Simulation summary

Na6Cl5Br (Cmmm, #65) by PBE0@PBE -> computed electronic band gap 6.81 eV
Ca2AuAs (Fm-3m, #225), biaxial ε∥ = -3%, (110) plane by PBE -> elastic strain energy 15.21 meV atom⁻¹, avg. in-plane stress (+ = tension) -3.587 GPa
Cd3Zn3STe5 (Cm, #8), biaxial ε∥ = -1.5%, (001) plane by LDA -> CBM effective mass 0.08 mₑ
SbBP2 (P3m1, #156) by LDA -> density of states N(E) averaged over approximately EF ± 0.4 eV 0.270 states/eV per atom
Ti4MoN5 (R-3m, #166) by PET-OMat-S (machine-learned potential) -> volume per atom 9.7 Å3/atom
beta-germanium telluride by PBE0 (remark: doubtful: the step to a band edge, which was taken from another method's bands, may not hold here) -> computed electronic band gap 1.01 eV; vs observed: GeTe (R3m): optical gap 0.8 eV (crystalline, approximate absorption edge, probably Burstein-shifted above the true gap)
Al4SnO8 (C2/m, #12), (001) in-plane biaxial strain of +1.5%, no out-of-plane cell relaxation by PBEsol -> hole effective mass (harmonic mean over directions) 4.624 mₑ, elastic strain energy 6.168 meV atom⁻¹, avg. in-plane stress (+ = tension) 6.045 GPa
Cs4V2S5 (Cm, #8) by PBE -> maximum local spin moment 2.078 μB
TiMoRu3Co3 (P4mm, #99), under 2 GPa pressure by r2SCAN -> density of states N(E) averaged over approximately EF ± 0.2 eV 1.077 states/eV per atom
Fe4CoPdNi2 (P4/mmm, #123) by PW91 -> total magnetic moment per atom 1.83 μB/atom
α-PbO2-type GeO2 (Pbcn) by SevenNet-l3i5 (machine-learned potential) -> ΔE relative to P3221 46.42 meV atom⁻¹
ordered W0.75Mo0.25Se2 (Pmm2, #25), biaxial ε∥ = +0.75%, (010) plane by HSEsol -> computed lowest direct bandgap 1.645 eV